Computed values

Formula; Symmetry; System; Functional; Remark; Distance between Mo and its nearest neighbor C in the +3 charge state [Å]; Distance between Mo and its nearest neighbor C in the +2 charge state [Å]
4H-SiC; P63mc; molybdenum interstitial defect (Mo_i); DFT (r2SCAN); this charge state isn't settled; 1.99; 2.10